Simulation summary

LAK on r2SCAN geometries gives an O atom (bonded to 2 Ga and 1 Zn; 2.97 Å from the defect) at an O vacancy holding one H (charge +1; as H on metal; the missing O was bonded to 2 In and 2 Zn; nearest metals In at 2.0 Å, Zn at 2.2 Å, In at 2.2 Å, Zn at 2.3 Å and Ga at 3.4 Å) in a-InGaZnO₄ (low density, 5.24 g/cc) (remark: such values missed their lab check; a learned potential made the glass) a C_Q (e²qQ/h) of ¹⁷O of 3.92 MHz.